Simulation summary

Formula, Symmetry, Theory, Average distance from the Au site to its 12 nearest neighbors [Å]
Ag3Au3Sn2, Pm, DFT (PBEsol), 2.957
monoclinic Ag4AuPdSn2, No. 6, DFT (PBEsol), 2.931